Computed values

Within PBE0-D3(BJ) on r2SCAN+rVV10 geometries, the reaction Si-N + H2 → Si-H + H-N of one molecule with one Si-N bond in hydrogenated amorphous SiCN with 39 atomic percent hydrogen (simulated as Si36N22C28H54) (for a single 1.79 Å bond selected for its low transition-state energy, attacked Si coordinated by 1 N and 3 C, leaving N by 3 Si at 106° and 115° to that bond) (remark: the glass is a bond-switching model; the highest of 2 saddles) is found to have a calculated gap of the cell at Γ (at the transition state) of 5.02 eV.